Simulation summary

Formula  Symmetry  Case  Theory  Remark  Energy of substitution [eV]
ZrSiC2  P3m1  Ta substituting for Zr (site 1 of 2), 1 in 8  r2SCAN  doubtful: it includes the strain energy of another functional's geometry  0.31